DFT results

With DFT (LDA), we obtain for D022 TiAl3 a V/N of 15 A^3/atom.